First-principles data

Q: What does LDA give for layered hexagonal (held flat) AlN with Mg on 12.5% of the cation sites and Zr on 12.5% of the cation sites, with the dopants filling adjacent basal planes in turn (variable-cell relaxation to zero stress, Al36Mg6Zr6N48 supercell) (remark: not checked against measurements)?
A: The lattice constant a is 3.398 Å and the lattice constant c is 4.168 Å.

Q: What does r²SCAN give for cubic rocksalt (B1) ZnO with lithium and indium substituting 25% and 25% of the cations, respectively (fully relaxed Zn24Li12In12O48 supercell, one special quasi-random structure) (remark: not checked against measurements)?
A: The lattice constant a is 4.348 Å.

Task: estimate the GGA-PBEsol result for SrTiO3 in the perovskite structure with 2 Na and 2 Nb substituting for Sr and Ti, respectively, per 8 f.u. (single stress-free SQS cell, P1, axes apc ≤ bpc ≤ cpc) (remark: not checked against measurements; functionals give different space groups).
Answer: lattice constant a 3.900 Å, lattice constant b 3.903 Å, lattice constant c 3.908 Å, volume per formula unit 59.48 Å³, mean bond angle at the anions that join octahedra 167.0 degrees and largest deviation of a cell angle from 90° 0.1 degrees

Q: What does r2SCAN+rVV10 give for a perovskite BaTiO3 supercell of 8 formula units with 2 Ti replaced by Er and 1 O removed (stress-free P1 cell, most stable ordering found, pseudocubic frame with a ≤ b ≤ c) (remark: not checked against measurements)?
A: The lattice constant a is 4.087 Å, the lattice constant b is 4.089 Å, the lattice constant c is 4.113 Å, the volume per formula unit is 68.73 Å³, the mean bond angle at the anions that join octahedra is 170.5 degrees and the largest deviation of a cell angle from 90° is 0.2 degrees.